Calculated properties

r2SCAN meta-GGA predicts that the yttrium chromium aluminum silicide Y<sub>3</sub>CrAl<sub>3</sub>Si<sub>2</sub> (#189) has an yttrium 4d occupation number per atom of 2.2, a mean energy of the filled yttrium 4d states measured from the Fermi level of -2.58 eV, a chromium 3d occupation number per atom of 5.1, a mean energy of the filled chromium 3d states measured from the Fermi level of -2.22 eV, an aluminum 3p occupation number per atom of 2.2 and a mean energy of the filled aluminum 3p states measured from the Fermi level of -3.30 eV.